Relaxed structures from a DFT study of these cases:
- N on O's site with added F near the interface of amorphous SiO2 on amorphous InGaZnO4
- N on O's site near the interface of amorphous SiO2 on amorphous InGaZnO4

They can include metastable forms and reference structures, such as a clean host or a free molecule. Learned potentials proposed many of the starting structures, and made any amorphous part.

A periodic cell (FGa20In20NO149Si35Zn20, charge +1, net moment 1 μB), relaxed in HSE06:
246
Lattice="11 0 0 0 11 0 0 0 26.3236" pbc="T T T"
O 4.754 10.313 0.026
Si 9.314 10.074 0.083
O 7.623 9.966 0.172
O 9.77 0.545 0.368
O 6.715 1.895 0.391
O 1.548 7.498 0.528
Zn 8.846 2.138 0.552
O 4.653 3.769 0.554
Zn 0.441 5.795 0.568
Ga 6.277 0.161 0.699
O 2.179 2.512 0.72
O 2.129 10.461 0.816
In 5.394 5.803 0.88
O 9.533 6.039 0.972
O 6.64 7.462 1.123
O 9.994 9.059 1.182
In 8.628 7.588 1.851
Ga 0.917 8.729 1.907
Zn 2.993 3.878 1.969
In 1.922 1.024 2.191
O 9.056 3.166 2.159
O 1.039 4.723 2.182
O 6.062 10.767 2.463
O 4.32 5.413 2.654
Zn 4.634 9.374 2.691
O 2.738 8.476 2.817
Ga 10.671 3.594 2.854
O 5.989 2.814 3.149
O 10.967 7.51 3.1
O 0.772 10.257 3.14
O 0.474 2.014 3.325
O 3.535 10.944 3.328
Zn 7.883 2.436 3.461
O 3.164 2.541 3.455
Zn 3.673 7 3.703
O 8.152 8.481 3.655
Ga 5.527 4.481 3.753
Zn 7.417 10.244 3.806
Zn 0.754 5.896 3.861
In 5.065 1.179 3.99
O 7.002 5.54 4
Ga 2.285 9.845 4.133
O 8.611 0.722 4.2
O 5.149 8.207 4.267
O 10.3 4.53 4.468
In 10.687 0.568 4.62
Zn 6.835 7.347 4.811
In 9.924 8.145 4.797
O 2.396 6.166 4.88
Ga 2.607 2.214 5.184
O 6.183 10.855 5.255
O 1.8 0.569 5.418
O 7.391 2.917 5.412
O 4.759 4.514 5.458
In 8.311 4.881 5.536
O 2.671 9.04 5.699
O 10.513 9.823 5.764
O 8.57 6.934 5.889
O 4.329 1.907 5.956
Zn 5.068 9.32 5.985
O 0.19 7.001 6.095
O 1.877 3.574 6.223
Zn 10.889 3.625 6.173
Ga 3.106 5.013 6.179
In 8.006 1.067 6.317
O 10.177 1.81 6.274
Ga 5.814 3.294 6.48
Ga 1.873 7.577 6.464
O 6.114 7.901 7.04
O 6.879 4.598 7.327
O 9.602 4.717 7.296
In 2.018 10.514 7.258
O 3.039 6.47 7.377
Ga 10.011 6.589 7.487
O 6.181 1.75 7.615
O 4.229 10.126 7.627
O 8.098 10.403 7.563
Ga 4.543 0.936 7.749
Zn 10.015 9.776 7.652
O 3.796 4.064 7.903
Ga 7.482 8.69 7.996
Zn 5.058 6.627 8.065
O 1.543 8.643 8.12
O 2.783 1.316 8.241
Zn 10.454 1.653 8.285
O 9.216 8.055 8.311
O 8.573 2.093 8.383
O 0.335 10.956 8.466
Ga 8.045 3.899 8.565
Ga 2.371 3.023 8.661
N 4.602 4.808 8.717
O 0.397 6.14 8.78
O 0.574 3.222 8.919
Ga 6.966 1.349 9.341
In 2.145 7.105 9.405
O 5.068 0.684 9.716
Ga 10.726 4.705 9.67
O 4.208 7.587 9.695
O 6.824 8.979 9.718
In 4.769 9.585 9.813
O 6.875 3.148 9.948
O 8.894 4.972 9.855
Zn 0.903 9.762 10.054
O 3.192 3.099 10.384
Zn 5.182 3.942 10.41
O 6.127 5.823 10.806
O 2.846 10.161 10.797
O 7.663 0.6 10.858
F 3.052 5.751 10.908
O 10.286 10.391 10.913
In 8.357 9.594 11.009
In 3.209 1.141 11.05
O 1.312 8.083 11.127
Ga 7.91 5.788 11.258
O 9.729 2.522 11.447
O 0.378 4.992 11.381
Ga 4.734 6.791 11.437
Zn 2.017 3.982 11.635
O 8.877 7.291 11.715
Ga 10.583 0.954 11.879
In 7.718 2.498 11.858
O 1.288 1.72 11.976
O 4.752 8.56 12.103
O 5.62 2.599 12.236
In 0.135 6.94 12.405
O 7.771 4.522 12.626
Zn 10.238 3.951 12.671
In 2.674 8.966 12.784
O 7.586 9.524 12.952
O 3.568 1.23 13.126
O 4.512 5.723 13.089
O 2.166 6.911 13.426
O 9.931 0.124 13.458
Si 5.095 1.643 13.508
O 2.387 4.199 13.513
O 5.912 0.239 13.589
Zn 8.497 7.899 13.618
Ga 5.752 9.269 13.577
O 10.194 5.604 13.725
O 10.387 8.454 13.691
O 1.354 10.213 13.767
Zn 7.9 0.203 13.935
In 6.051 4.333 13.899
Si 3.067 5.64 13.921
In 1.831 2.107 14.059
O 8.188 2.112 14.075
O 10.795 2.766 14.144
Si 10.823 9.937 14.164
O 6.604 7.792 14.45
O 4.07 9.283 14.529
O 5.209 2.654 14.722
Si 9.438 2.595 15.021
Si 9.732 5.513 15.269
O 3.396 5.671 15.5
O 8.632 6.713 15.481
O 9.056 4.077 15.573
O 6.353 5.362 15.567
Si 6.98 6.796 15.684
O 10.356 10.063 15.727
O 2.076 2.049 16.016
Si 4.05 9.739 16.102
O 9.733 1.591 16.244
O 0.018 5.732 16.187
O 5.391 10.629 16.262
O 7.891 10.832 16.443
O 2.743 10.564 16.523
Si 9.504 0.051 16.677
Si 3.576 5.144 17.026
O 4.385 3.768 17.065
O 6.634 7.457 17.103
O 4.213 8.506 17.111
Si 2.453 1.034 17.179
Si 6.502 0.221 17.253
O 6.293 1.814 17.406
O 2.083 4.969 17.644
Si 0.578 5.547 17.678
Si 5.23 7.54 17.91
O 3.776 1.456 18.028
Si 4.95 2.565 17.956
O 4.431 6.15 17.968
O 9.898 10.794 18.205
O 1.255 0.929 18.252
O 0.581 7.034 18.316
O 10.582 4.582 18.514
O 6.461 10.544 18.717
Si 10.903 0.729 19.081
O 10.073 2.098 19.297
O 5.353 3.134 19.418
O 5.699 8.113 19.355
O 2.61 8.154 19.633
Si 10.33 3.606 19.776
Si 1.176 7.412 19.754
Si 5.862 9.639 19.913
O 4.346 10.015 20.357
O 0.242 0.047 20.491
O 3.107 3.977 20.455
O 0.182 8.412 20.538
O 1.386 6.047 20.576
O 0.639 3.55 20.702
Si 4.692 3.866 20.679
O 9.096 4.135 20.699
O 5.207 5.392 20.867
Si 3.337 8.877 20.894
Si 1.777 4.586 21.107
O 6.741 9.804 21.245
Si 0.609 9.748 21.36
O 2.183 9.637 21.729
O 4.052 7.71 21.776
O 4.981 3.022 22.021
Si 4.995 6.434 22.081
Si 8.821 3.97 22.282
O 6.475 6.954 22.416
O 7.55 3.026 22.538
O 1.919 4.735 22.7
O 10.831 9.819 22.75
O 8.894 8.034 22.828
Si 6.761 10.372 22.78
O 6.081 0.835 22.877
Si 6.117 2.432 22.994
O 10.162 3.431 22.997
O 8.532 5.407 23.032
O 8.338 10.599 23.111
Si 7.847 6.882 23.214
O 4.36 5.594 23.341
Si 9.43 9.459 23.413
O 6.093 9.367 23.829
Si 2.917 5.076 23.904
O 5.778 2.892 24.511
Si 10.572 3.453 24.566
O 2.355 6.351 24.745
O 0.739 2.372 24.827
O 2.97 3.71 24.789
O 7.573 6.926 24.821
O 9.676 9.367 24.998
O 2.983 0.933 25.112
O 2.818 9.097 25.081
O 10.893 4.943 25.158
O 9.137 3.189 25.31
Si 2.25 2.38 25.422
In 8.701 5.271 25.613
In 6.188 8.455 25.619
Si 2.744 7.591 25.713
Si 3.153 10.491 25.884
Si 5.953 3.218 26.08
O 4.3 7.299 26.187
O 6.881 4.555 26.305

A periodic cell (FGa20In20NO149Si35Zn20), relaxed in HSE06:
246
Lattice="11 0 0 0 11 0 0 0 26.3236" pbc="T T T"
Si 9.313 10.032 0.104
O 7.623 9.931 0.168
O 9.767 0.504 0.394
O 6.728 1.863 0.36
O 4.656 3.729 0.525
O 1.532 7.475 0.524
Zn 8.854 2.108 0.57
Zn 0.425 5.763 0.626
Ga 6.286 0.137 0.706
O 2.172 2.505 0.722
O 2.177 10.473 0.809
In 5.369 5.764 0.868
O 9.514 6.006 0.983
O 6.612 7.426 1.117
O 9.973 9.002 1.197
In 8.587 7.543 1.86
Zn 2.956 3.861 2.003
Ga 0.908 8.644 1.957
In 1.923 0.991 2.198
O 9.043 3.128 2.179
O 1.022 4.693 2.229
O 6.062 10.716 2.456
O 4.304 5.356 2.638
Zn 4.638 9.321 2.725
O 2.729 8.409 2.829
Ga 10.657 3.549 2.887
O 5.981 2.75 3.095
O 10.972 7.424 3.115
O 0.776 10.202 3.123
O 0.453 1.955 3.327
O 3.535 10.896 3.327
Zn 7.871 2.395 3.494
O 3.125 2.498 3.454
Ga 5.542 4.414 3.722
Zn 3.667 6.929 3.729
O 8.145 8.442 3.66
Zn 7.404 10.202 3.833
In 5.064 1.14 3.997
O 7.002 5.499 3.962
Zn 0.74 5.831 3.99
Ga 2.283 9.803 4.142
O 8.597 0.679 4.218
O 5.151 8.133 4.25
O 10.288 4.451 4.506
In 10.664 0.515 4.631
Zn 6.822 7.298 4.83
In 9.914 8.088 4.793
O 2.443 6.082 4.967
Ga 2.578 2.167 5.185
O 6.147 10.791 5.243
O 1.777 0.509 5.405
O 7.318 2.87 5.422
O 4.757 4.442 5.388
In 8.232 4.813 5.556
O 2.733 8.96 5.675
O 10.589 9.743 5.732
O 4.285 1.816 5.918
O 8.553 6.879 5.875
O 0.195 6.876 6.033
Zn 5.031 9.28 5.985
Zn 10.86 3.571 6.224
O 10.164 1.75 6.302
O 1.885 3.52 6.294
Ga 3.224 4.927 6.306
In 7.978 1.059 6.354
Ga 1.914 7.458 6.41
Ga 5.675 3.302 6.605
O 6.08 7.912 7.047
In 1.994 10.446 7.243
O 6.826 4.586 7.326
O 9.541 4.68 7.289
Ga 9.985 6.536 7.444
O 3.106 6.4 7.462
O 8.182 10.316 7.457
O 6.161 1.661 7.594
Zn 10.075 9.665 7.627
O 4.194 10.111 7.641
Ga 4.486 0.921 7.694
O 4.041 3.832 7.834
O 1.383 8.566 7.917
Ga 7.474 8.659 7.995
O 2.733 1.25 8.223
Zn 10.411 1.601 8.322
Zn 4.939 6.857 8.254
O 9.201 7.989 8.304
O 8.534 2.113 8.419
Ga 2.425 3.029 8.42
O 0.321 10.903 8.494
Ga 8.03 3.966 8.579
O 0.365 6.079 8.73
O 0.626 3.158 8.857
Ga 6.877 1.444 9.355
In 1.923 7.237 9.401
O 4.995 0.786 9.739
Zn 4.97 4.099 9.697
Ga 10.843 4.61 9.67
O 3.855 7.91 9.701
O 6.785 9.171 9.666
O 6.939 6.196 9.775
In 4.718 9.725 9.848
O 6.719 3.247 9.866
O 9.056 4.741 9.946
N 5.542 5.948 9.936
O 3.2 3.214 10.245
Zn 0.883 9.979 10.186
F 2.95 5.851 10.785
O 7.595 0.757 10.89
In 8.311 9.778 10.934
O 2.771 10.325 10.889
O 10.226 10.567 10.948
In 3.236 1.304 11.041
Ga 8.104 5.866 11.124
O 1.204 8.227 11.141
Ga 4.596 6.872 11.282
O 0.46 5.044 11.374
O 9.703 2.607 11.543
Zn 2.144 4.094 11.582
O 9.014 7.343 11.706
In 7.67 2.731 11.778
Ga 10.569 1.065 11.98
O 1.285 1.837 12.008
O 4.733 8.616 12.071
O 5.653 2.576 12.331
In 0.104 7.005 12.414
O 7.491 4.754 12.459
Zn 10.45 3.961 12.691
In 2.652 9.08 12.767
O 7.555 9.577 12.854
O 4.451 5.824 12.991
O 3.572 1.239 13.133
O 2.127 6.997 13.408
O 9.904 0.17 13.517
O 2.387 4.272 13.491
Si 5.094 1.648 13.57
Zn 8.482 7.979 13.553
Ga 5.735 9.3 13.552
O 5.901 0.239 13.698
O 10.167 5.604 13.705
Zn 7.883 0.311 13.772
In 5.893 4.364 13.808
O 10.368 8.497 13.756
O 1.323 10.281 13.801
Si 3.043 5.732 13.882
O 8.179 2.211 14.037
In 1.873 2.16 14.072
O 10.816 2.775 14.201
Si 10.802 9.981 14.218
O 6.624 7.863 14.415
O 4.048 9.316 14.524
O 5.112 2.691 14.768
Si 9.414 2.631 15.022
Si 9.704 5.543 15.251
O 6.308 5.402 15.459
O 3.4 5.729 15.461
O 8.606 6.735 15.463
O 9.05 4.111 15.59
Si 6.957 6.82 15.623
O 10.361 10.109 15.784
O 2.063 2.099 16.037
Si 4.024 9.768 16.097
O 10.991 5.787 16.172
O 9.663 1.625 16.258
O 5.362 10.642 16.307
O 2.724 10.606 16.524
O 7.872 10.823 16.511
Si 9.471 0.085 16.706
Si 3.563 5.183 16.988
O 6.592 7.464 17.05
O 4.372 3.811 17.054
O 4.164 8.52 17.094
Si 2.444 1.074 17.187
Si 6.485 0.246 17.273
O 6.283 1.845 17.389
O 2.066 5.001 17.594
Si 0.562 5.581 17.654
Si 4.944 2.604 17.932
Si 5.204 7.567 17.876
O 3.768 1.498 18.032
O 4.404 6.178 17.955
O 9.89 10.832 18.234
O 1.255 0.965 18.271
O 0.583 7.059 18.313
O 10.58 4.612 18.507
O 6.433 10.609 18.758
Si 10.903 0.759 19.097
O 10.071 2.127 19.313
O 5.689 8.145 19.315
O 5.362 3.173 19.393
O 2.614 8.175 19.64
Si 10.333 3.64 19.772
Si 1.18 7.432 19.75
Si 5.856 9.654 19.918
O 3.115 3.992 20.448
O 4.348 10.024 20.391
O 0.251 0.071 20.506
O 0.183 8.432 20.532
O 1.396 6.068 20.571
O 0.647 3.575 20.691
Si 4.701 3.881 20.665
O 9.109 4.17 20.709
O 5.211 5.406 20.866
Si 3.336 8.883 20.911
Si 1.788 4.605 21.099
O 6.751 9.775 21.245
Si 0.607 9.762 21.366
O 2.178 9.639 21.744
O 4.055 7.711 21.784
O 5.002 3.02 21.994
Si 4.998 6.436 22.09
Si 8.832 3.969 22.289
O 6.481 6.945 22.425
O 7.568 3.009 22.52
O 1.924 4.742 22.691
O 6.088 0.821 22.845
O 8.902 8.02 22.837
O 10.825 9.82 22.753
Si 6.762 10.353 22.777
Si 6.13 2.418 22.972
O 10.172 3.431 23.005
O 8.528 5.395 23.054
O 8.336 10.582 23.122
Si 7.849 6.875 23.232
O 4.361 5.589 23.343
Si 9.432 9.447 23.428
O 6.092 9.348 23.821
Si 2.911 5.081 23.904
O 5.789 2.873 24.487
Si 10.579 3.435 24.578
O 2.341 6.364 24.721
O 0.75 2.354 24.82
O 2.961 3.717 24.787
O 7.574 6.921 24.835
O 9.691 9.35 25.007
O 3.006 0.94 25.099
O 2.814 9.094 25.079
O 10.899 4.92 25.184
O 9.147 3.156 25.317
Si 2.259 2.376 25.428
In 8.701 5.246 25.617
In 6.166 8.445 25.626
Si 2.728 7.587 25.713
Si 3.175 10.493 25.871
Si 5.961 3.188 26.062
O 4.281 7.278 26.18
O 6.879 4.532 26.286
O 4.783 10.3 26.299

A periodic cell (Ga20In20NO149Si35Zn20, charge +7), relaxed in r2SCAN:
245
Lattice="11 0 0 0 11 0 0 0 26.3236" pbc="T T T"
O 6.701 4.476 0.028
Zn 8.693 1.914 0.133
Si 9.328 9.98 0.105
O 4.394 10.379 0.192
O 9.923 0.482 0.333
O 6.644 1.808 0.318
Zn 0.491 5.797 0.311
Ga 6.163 0.016 0.448
O 7.699 9.976 0.356
O 1.761 2.333 0.526
O 4.513 3.595 0.645
O 1.574 7.454 0.612
O 1.828 10.313 0.744
In 5.211 5.739 0.867
O 6.576 7.356 0.915
O 9.658 6.039 1.181
O 10.011 9.009 1.232
In 0.631 0.876 1.496
O 9.094 3.334 1.515
In 8.464 7.571 1.74
Zn 2.773 3.505 1.751
Ga 0.896 8.732 1.908
O 1.077 4.721 1.968
Zn 4.117 9.9 2.12
O 5.87 10.945 2.287
Ga 10.558 3.747 2.544
O 4.311 5.68 2.716
Zn 7.919 2.518 2.776
O 2.72 8.701 2.834
O 0.372 2.184 3.108
O 0.605 10.379 3.109
O 8.754 0.892 3.246
Zn 7.502 10.476 3.318
O 3.374 2.659 3.382
O 0.071 7.716 3.375
Zn 0.709 5.926 3.454
O 7.906 8.576 3.499
O 6.347 3.095 3.624
Zn 3.646 7.228 3.71
In 5.099 1.461 3.783
Ga 5.451 4.711 3.789
O 6.988 5.743 3.843
O 3.841 10.787 3.913
Ga 2.142 10.149 4.138
O 10.134 4.653 4.189
In 10.475 0.788 4.469
Zn 6.722 7.466 4.745
In 9.629 8.391 4.741
O 2.196 6.209 4.753
O 6.541 0.233 4.977
Ga 2.546 2.294 4.985
O 4.931 8.042 5.129
O 1.572 0.725 5.315
In 8.256 5.003 5.318
Zn 5.093 10.004 5.253
O 4.66 4.723 5.44
O 2.149 9.125 5.672
O 9.441 10.264 5.685
O 4.183 1.964 5.915
O 1.714 3.692 5.888
Zn 10.796 3.767 5.908
O 8.362 7.06 5.886
Ga 1.517 7.459 5.919
O 9.746 2.088 5.966
Ga 2.994 5.055 6.179
In 7.955 0.884 6.39
O 10.836 7.757 6.436
Ga 5.25 3.388 6.708
O 6.978 4.128 6.822
Zn 3.995 8.29 6.927
O 4.162 10.241 6.993
O 9.511 4.821 7.093
O 2.758 6.729 7.207
In 1.949 10.662 7.218
O 6.093 1.768 7.532
Ga 9.718 6.661 7.491
Zn 9.955 9.666 7.56
O 3.759 4.125 7.735
Ga 4.557 0.821 7.787
O 0.107 0.066 7.983
Zn 10.482 1.831 8.047
O 7.462 10.549 8.053
O 8.581 2.036 8.33
Ga 7.947 3.813 8.397
O 9.027 8.154 8.392
O 2.854 1.298 8.513
O 5.489 8.108 8.459
O 2.106 9.1 8.622
Ga 2.558 3.141 8.683
O 0.702 3.268 8.748
O 6.227 6.054 8.654
O 0.181 6.183 8.699
Ga 7.412 8.87 8.74
N 5.355 6.827 8.922
Ga 7.015 1.118 9.196
In 1.925 7.147 9.181
Ga 10.759 4.628 9.619
O 4.341 6.594 9.58
O 5.136 0.504 9.673
O 6.75 3.104 9.792
O 8.888 4.845 9.754
Zn 1.284 9.678 10.295
O 3.42 3.307 10.433
O 7.082 8.889 10.535
O 10.585 10.416 10.674
O 7.782 0.569 10.832
In 5.187 9.742 10.818
In 3.271 1.163 10.877
Zn 5.302 3.949 10.889
O 1.578 7.862 11.12
O 10.009 2.531 11.22
O 3.104 10.109 11.235
O 0.546 4.941 11.269
O 6.344 5.664 11.271
Ga 8.186 5.654 11.361
In 7.975 2.518 11.469
In 8.72 9.831 11.588
Ga 10.828 0.967 11.685
Zn 2.047 3.783 11.758
O 1.489 1.744 11.852
O 9.076 7.177 11.884
O 4.857 8.237 12.331
O 6.008 2.588 12.411
In 0.308 6.822 12.395
O 8.278 4.25 12.643
Ga 5.491 6.511 12.623
Zn 10.379 3.848 12.677
O 5.628 10.803 12.661
O 3.74 1.539 13.006
O 4.285 5.259 12.992
In 2.784 8.851 13.055
O 9.995 10.988 13.106
Si 5.308 1.306 13.224
O 2.216 6.841 13.562
O 10.617 8.464 13.593
O 2.161 4.103 13.66
O 10.445 5.495 13.738
Ga 5.857 9.134 13.738
O 7.686 9.536 13.676
Zn 8.761 7.824 13.778
O 1.475 10.351 13.836
Si 3.007 5.455 14.013
In 2.007 1.908 14.143
O 10.985 2.527 14.057
O 6.473 7.21 14.117
Si 10.908 9.986 14.067
O 8.477 1.927 14.304
In 6.975 3.39 14.345
Zn 7.608 0.23 14.703
O 5.965 1.467 14.682
O 4.276 9.275 14.704
Si 9.794 2.457 15.133
Si 9.921 5.438 15.251
O 8.636 6.518 15.318
O 6.448 4.928 15.443
O 3.519 5.609 15.531
Si 6.971 6.414 15.52
O 9.295 3.963 15.555
O 10.287 10.082 15.567
O 2.248 2.021 16.104
O 0.133 5.797 16.193
Si 4.226 9.692 16.319
O 10.109 1.526 16.387
O 5.649 10.462 16.513
O 2.931 10.565 16.609
O 8.061 10.944 16.679
O 6.565 7.255 16.807
Si 9.72 10.997 16.776
O 4.492 3.65 16.99
Si 3.669 5.042 17.057
Si 2.613 1.02 17.3
O 4.252 8.401 17.251
Si 6.648 0.218 17.551
O 6.409 1.816 17.592
O 2.171 4.905 17.656
Si 0.666 5.503 17.696
Si 5.343 7.405 17.911
O 4.573 5.999 18.015
Si 5.04 2.59 18.08
O 3.925 1.428 18.17
O 10.207 10.577 18.223
O 1.436 0.886 18.37
O 10.642 4.455 18.37
O 0.614 6.961 18.373
O 6.647 10.552 19.005
Si 0.057 0.649 19.14
O 10.126 1.961 19.163
O 5.98 8.016 19.274
O 5.341 3.343 19.47
Si 10.361 3.479 19.635
Si 1.098 7.359 19.85
O 2.623 7.912 19.788
Si 5.946 9.486 20.023
O 4.379 9.806 20.264
O 9.024 3.948 20.422
O 3.122 4.365 20.506
O 0.169 8.497 20.509
O 0.311 0.111 20.619
O 0.681 3.455 20.572
Si 4.675 4.032 20.763
O 1.046 6.031 20.758
Si 3.342 8.776 20.951
Si 1.656 4.594 21.131
O 5.405 5.451 21.148
Si 0.643 9.757 21.416
O 6.623 9.571 21.492
O 2.22 9.605 21.762
O 4.096 7.723 21.948
O 4.793 3.029 22.027
Si 8.665 3.991 21.988
Si 4.96 6.431 22.348
O 7.394 3.096 22.415
O 8.357 5.52 22.416
O 1.74 4.587 22.748
O 6.034 0.857 22.781
O 10.018 3.571 22.774
O 8.772 8.087 22.843
O 10.844 9.777 22.805
Si 6.001 2.455 22.924
Si 6.742 10.417 22.891
O 6.287 7.021 23.128
O 8.338 10.65 23.145
Si 7.937 6.784 23.251
Si 9.409 9.47 23.409
O 4.17 5.531 23.465
Si 2.73 4.959 23.937
O 6.118 9.725 24.243
Si 10.371 3.411 24.325
O 0.517 2.28 24.531
O 5.65 2.853 24.481
O 2.821 3.587 24.816
O 2.121 6.197 24.852
O 7.981 6.66 24.884
O 2.686 0.79 24.968
O 8.909 3.06 25.003
O 2.681 8.987 25.01
O 9.646 9.331 25.011
Si 1.978 2.257 25.224
O 10.708 4.785 25.166
In 6.234 8.009 25.275
Si 2.661 7.498 25.679
Si 2.878 10.405 25.791
Si 5.797 3.133 26.049
In 8.688 4.977 26.01
O 4.246 7.19 26.015

A periodic cell (Ga20In20NO149Si35Zn20, charge +5), relaxed in r2SCAN:
245
Lattice="11 0 0 0 11 0 0 0 26.3236" pbc="T T T"
Si 9.299 10.04 0.124
Zn 8.72 2.052 0.303
O 7.633 10.024 0.279
O 6.699 1.867 0.365
Zn 0.565 5.757 0.435
O 4.506 10.298 0.386
O 9.852 0.526 0.527
Ga 6.159 0.137 0.649
O 4.632 3.639 0.645
O 1.634 7.428 0.578
O 1.926 2.426 0.669
O 1.798 10.338 0.746
In 5.404 5.76 0.927
O 9.685 5.938 1.106
O 6.776 7.355 1.096
O 10.015 9.009 1.158
In 0.704 0.939 1.543
O 9.076 3.288 1.778
Zn 2.917 3.66 1.917
Ga 0.902 8.735 1.85
In 8.717 7.492 1.97
O 1.109 4.781 2.15
O 5.987 0.019 2.461
Zn 4.502 9.575 2.552
Ga 10.587 3.802 2.678
O 4.296 5.48 2.669
O 2.609 8.682 2.823
Zn 7.936 2.587 3.059
O 0.55 10.436 3.123
O 0.345 2.191 3.177
O 10.89 7.637 3.172
O 3.397 2.667 3.516
Zn 3.601 7.12 3.542
O 8.126 8.643 3.61
Zn 7.494 10.433 3.556
Zn 0.718 5.984 3.729
O 6.305 3.053 3.833
Ga 5.479 4.711 3.88
O 6.993 5.768 3.941
O 8.568 1.026 3.973
In 5.063 1.391 3.979
O 3.797 10.751 4.038
O 5.092 8.28 4.092
Ga 2.113 10.112 4.072
O 10.152 4.65 4.34
In 10.585 0.847 4.634
O 2.327 6.32 4.824
Zn 6.774 7.597 4.829
In 9.846 8.415 4.866
O 6.368 0.058 5.139
Ga 2.546 2.388 5.11
O 1.569 0.862 5.441
In 8.293 5.121 5.434
O 4.676 4.72 5.519
Zn 5.001 9.713 5.453
O 1.683 9.274 5.628
O 9.728 10.249 5.831
O 8.435 7.143 5.942
O 1.735 3.805 6.003
O 4.171 1.985 6.071
Zn 10.802 3.828 6.125
O 10.988 7.117 6.12
Ga 1.719 7.569 6.132
In 7.965 0.908 6.174
O 9.805 2.095 6.268
Ga 3.049 5.149 6.259
Ga 5.283 3.416 6.812
O 6.967 4.226 6.893
O 6.082 8.365 6.869
O 3.939 10.175 7.094
O 9.493 4.866 7.267
O 2.941 6.792 7.291
In 1.825 10.706 7.256
O 6.202 1.719 7.496
Ga 9.876 6.726 7.54
Zn 4.32 8.274 7.63
Ga 4.541 0.822 7.718
O 3.791 4.168 7.836
Zn 9.907 9.956 7.824
O 7.887 10.618 7.916
Ga 7.365 8.79 8.104
Zn 10.373 1.918 8.274
O 0.177 0.224 8.421
O 9.132 8.227 8.354
O 1.497 8.965 8.421
O 2.857 1.344 8.548
Ga 7.892 3.944 8.478
O 5.95 6.215 8.619
Ga 2.525 3.179 8.711
O 8.549 2.234 8.8
O 0.677 3.359 8.837
O 0.304 6.268 8.793
Ga 7.068 0.885 9.079
In 2.06 7.226 9.348
N 5.139 6.089 9.371
O 5.194 0.365 9.483
O 4.141 7.733 9.502
Ga 10.737 4.755 9.646
O 6.519 3.491 9.766
O 8.87 4.976 9.826
O 6.87 8.811 9.928
Zn 0.959 9.726 10.141
O 3.248 3.289 10.508
In 4.956 9.512 10.515
O 7.699 0.492 10.794
In 3.103 1.13 10.846
Zn 5.101 3.969 11.03
O 2.907 10.098 11.009
O 10.348 10.277 10.975
In 7.86 2.578 11.146
O 6.246 5.86 11.235
O 1.411 7.975 11.226
In 8.415 9.514 11.209
O 9.863 2.428 11.44
O 0.384 4.942 11.369
Ga 8.087 5.739 11.368
Zn 1.777 3.657 11.772
Ga 10.596 0.847 11.941
O 1.316 1.62 11.943
O 8.914 7.326 11.868
O 5.936 2.535 12.271
O 4.739 8.241 12.288
O 5.462 10.726 12.372
In 0.251 6.819 12.49
O 8.104 4.274 12.554
Ga 5.394 6.561 12.668
Zn 10.16 3.824 12.762
O 3.683 1.492 12.943
O 4.299 5.172 12.943
In 2.673 8.847 12.899
Si 5.262 1.202 13.032
O 7.579 9.525 13.44
O 9.944 0.032 13.517
O 2.222 6.756 13.496
O 2.155 4.02 13.633
Ga 5.733 9.248 13.601
O 10.302 5.502 13.773
Zn 8.675 7.909 13.8
O 10.566 8.406 13.77
O 1.446 10.284 13.863
Si 2.989 5.368 13.955
In 1.93 1.827 14.114
O 6.367 7.243 14.131
O 10.959 2.639 14.195
In 6.843 3.327 14.188
Si 10.907 9.919 14.253
Zn 7.897 0.233 14.381
O 6.028 1.274 14.442
O 8.454 2.076 14.419
O 4.17 9.328 14.599
Si 9.768 2.542 15.266
O 6.412 4.88 15.325
Si 9.843 5.498 15.312
O 8.546 6.557 15.317
O 3.506 5.542 15.475
Si 6.886 6.378 15.472
O 9.309 4.035 15.748
O 10.449 9.99 15.815
O 2.256 1.958 16.063
O 0.054 5.937 16.229
Si 4.156 9.65 16.227
O 5.587 10.389 16.422
O 10.066 1.516 16.455
O 8.052 10.879 16.531
O 2.873 10.498 16.635
O 6.503 7.139 16.812
Si 9.685 10.983 16.835
O 4.438 3.613 16.97
Si 3.609 4.999 17.012
O 4.188 8.316 17.102
Si 2.56 0.969 17.28
Si 6.632 0.162 17.377
O 6.343 1.755 17.427
O 2.096 4.88 17.581
Si 0.629 5.556 17.698
Si 5.255 7.363 17.855
Si 5.01 2.52 18.012
O 4.471 5.965 18.001
O 3.865 1.391 18.16
O 1.337 0.873 18.309
O 10.613 4.538 18.435
O 0.658 6.995 18.41
O 10.028 10.668 18.357
O 6.661 10.528 18.853
Si 0.005 0.699 19.183
O 5.892 8.024 19.194
O 10.132 2.05 19.279
O 5.4 3.231 19.404
Si 10.388 3.573 19.719
O 2.683 8.022 19.721
Si 1.194 7.403 19.861
Si 5.973 9.505 19.918
O 4.435 9.878 20.259
O 3.189 4.235 20.442
O 0.376 0.136 20.632
O 0.731 3.534 20.611
O 9.116 4.085 20.593
O 0.247 8.508 20.554
Si 4.753 3.955 20.689
O 1.258 6.082 20.777
Si 3.421 8.813 20.928
O 5.431 5.406 20.989
Si 1.787 4.608 21.136
O 6.724 9.589 21.345
Si 0.726 9.788 21.435
O 4.158 7.687 21.849
O 2.306 9.625 21.77
O 4.928 3.008 21.989
Si 8.815 3.956 22.171
Si 5.083 6.414 22.206
O 7.514 3.062 22.493
O 1.924 4.594 22.747
O 6.48 7.002 22.748
O 6.098 0.816 22.751
O 8.958 8.067 22.836
O 10.94 9.83 22.832
Si 6.796 10.359 22.793
Si 6.094 2.412 22.925
O 10.17 3.4 22.87
O 8.604 5.417 22.864
O 8.389 10.63 23.028
Si 7.997 6.85 23.244
O 4.367 5.521 23.392
Si 9.484 9.507 23.385
Si 2.927 4.986 23.927
O 6.16 9.551 24.049
Si 10.549 3.397 24.432
O 5.723 2.801 24.477
O 0.691 2.276 24.707
O 2.972 3.626 24.843
O 2.361 6.248 24.809
O 7.88 6.867 24.886
O 9.647 9.489 24.997
O 9.084 3.112 25.137
O 10.877 4.841 25.148
O 2.836 9.025 25.108
O 2.912 0.844 25.165
Si 2.176 2.309 25.372
In 6.387 8.276 25.576
Si 2.809 7.512 25.726
In 8.75 5.151 25.781
Si 5.881 3.173 26.03
Si 3.007 10.414 25.952
O 6.814 4.513 26.246
O 4.384 7.249 26.163
